Simulation summary

* Li5SiSb4 (P4/m): r2SCAN volume 20 Å^3/atom
* BaBi4Sn4O15 (Cmc21), (001) surface: r2SCAN (remark: may be polar) E_surf 0.8 J/m²
* Sr2NiH4 (Pnma): Meep, on r²SCAN with the gap of HSE06 wire-grid extinction ratio (ER) at λ = 193 nm 17.4 dB, wire-grid transmittance T at λ = 193 nm 40 %
* La3Ti2Ge4N11 (P42bc): HSE06, on the structure from r²SCAN ε∞ (HSE06) 5.65
* BiTeI (F-43m): r²SCAN+rVV10 net spin moment 0.0 μB per atom
* Se5S (C2/c), temperature: 300: r²SCAN+rVV10 lattice thermal conductivity along the c axis at 300 K (BTE, r2SCAN) 0.42 W/(m·K)
* HfIrSn (F-43m): r2SCAN shear modulus μ 49 GPa
* TaNb2Sn (P42/mmc), spin-orbit: if heavy: Eliashberg theory (on r²SCAN's linear response, with PBEsol's spin-orbit correction) clean-limit coherence length 9 nm, relative width of the superconducting gap distribution on the Fermi surface in r2SCAN, with any spin-orbit coupling correction 37 %, λ⟨ω²⟩ (r2SCAN, with any SOC correction) 328 meV²
* post-perovskite MgSiO3: r2SCAN net spin moment 0.0 μB per atom
* La3Pd4 (R-3): r2SCAN E_form -0.9 eV/atom
* AuGaTe2 (I-42d): r²SCAN+rVV10 shear modulus μ 21 GPa, Young's modulus 56 GPa
* B1 LiF, (100) surface: r2SCAN E_surf 0.4 J/m² [experimental value: surface energy 0.34 J/m² (single crystal, (100) face, low temperature, cleavage)]
* CsTaW6SbO24(NO2) (P1): r²SCAN+U bulk modulus 115 GPa
* ReMn2B (Cmcm): r2SCAN volumetric mass density 11.63 g/cc, energy relative to competing phases -2 meV per atom, cohesive energy 5.30 eV/atom, electronic DOS g(EF) 0.32 per eV per atom
* Sc2Zr3Pt3 (P63/mcm): PBEsol theoretical bandgap energy 0.0 eV
* Sc4S3 (Cmmm): r2SCAN volume 19 Å^3/atom